- 7-cation-layer free-standing (10$\bar{1}$0) slab of hexagonal wurtzite GaN (P63mc), bare surfaces: r²SCAN+rVV10 (remark: not checked against measurements) surface stress along the cell's 3.19 Å edge (positive if tensile) -2.10 N/m, surface stress perpendicular to the cell's 3.19 Å edge (positive if tensile) -1.24 N/m, magnitude of the shear surface stress along the cell's 3.19 Å edge 0.00 N/m